decomposition of surface-bound HCOOH to surface-bound CHOH and O on Ru(0001) with 2.0 coadsorbed CH2CHCHCH2 per nm², 1.02 nm² of surface per periodic cell
functional: rev-vdW-DF2
stretched O-C bond length in the TS geometry (bond breaking): 1.85 Å
abs(ν_imag) at the TS, rigid slab: 267 cm⁻¹
net Bader charge on the adsorbate in the activated complex: -0.74 e
ZPE difference between transition state and initial state: -0.02 eV